{"compound": "ordered RbK0.5Na0.5CuAs", "space_group": "Pm", "method": "LDA", "remark": "doubtful: it includes the strain energy of another functional's geometry", "formation energy referenced to the Ama2 phases of RbKCuAs and RbNaCuAs [meV per atom]": -4.497}